DFT results

[r²SCAN] Na2Ca2NpO6 [C2/m]: net magnetization = 0.09 μ_B/atom
[r²SCAN] La3AuAl3Ge2 [P-62m]: Al quadrupolar coupling magnitude = 3.60 MHz, maximum aluminum nuclear quadrupole resonance (NQR) frequency = 1.02 MHz, EFG tensor eigenvalue V_zz for Ge = -15.4 ×10²¹ V/m², germanium electric field gradient (EFG) asymmetry parameter = 0.00, Ge quadrupolar coupling magnitude = 72.9 MHz, maximum germanium nuclear quadrupole resonance (NQR) frequency = 12.2 MHz
[r²SCAN] Sc4Rh2In5 [P2/m]: resistivity–mean free path product along the worst axis = 29.5 ×10⁻¹⁶ Ω m²
[r²SCAN shifted to the HSE06 gap] gadolinium dioxycarbonate [Ama2]: refractive index at 589 nm for light polarized along a = 1.92, b-axis refractive index at 589 nm = 1.85, refractive index n in the crystallographic c direction at λ = 589 nm = 1.90
[r²SCAN+rVV10] C18H48GeSi3Sn [R3]: average atomic basin volume of tin from Bader analysis = 20.7 Å3, average atomic basin volume of germanium from Bader analysis = 27.2 Å3, average atomic basin volume of silicon from Bader analysis = 7.8 Å3, average atomic basin volume of carbon from Bader analysis = 12.1 Å3, average atomic basin volume of hydrogen from Bader analysis = 7.4 Å3
[r²SCAN] ZrPd5As [P4/mmm]: average volume per atom = 16.4 Å³ per atom
[r²SCAN] Y4Se3S [Cmmm]: reflectance at 450 nm = 30 %, reflectance at 550 nm = 57 %, reflectance at 633 nm = 67 %, reflectance at 650 nm = 68 %
[r²SCAN] Ti5NbAl4 [P4/mmm]: average volume per atom = 16.5 Å³ per atom